First-principles data

CaRuO4 [I41]
functional: HSE06
remark: doubtful
theoretical largest eigenvalue gap in the neighborhood of the Fermi level: 2.047 eV

CaHfGeO5 [C2/c], point defect F_O (site 1 of 3), sublattice concentration 1/20
functional: r2SCAN+rVV10
theoretical largest eigenvalue gap in the neighborhood of the Fermi level: 4.442 eV
theoretical energy gap between occupied and unoccupied states: 0.000 eV

GaBP2 [P3m1], neutral point defect P_Ga (site 1 of 2), 32-atom host supercell
functional: HSE06
remark: doubtful: the k-points may have missed a band edge, or a crossing of bands
theoretical largest eigenvalue gap in the neighborhood of the Fermi level: 0.215 eV
theoretical energy gap between occupied and unoccupied states: 0.215 eV

Mg6NiO8 [Fm-3m], neutral point defect Mg_i, 30-atom host supercell
functional: DD-RSH-CAM
remark: doubtful
theoretical largest eigenvalue gap in the neighborhood of the Fermi level: 3.278 eV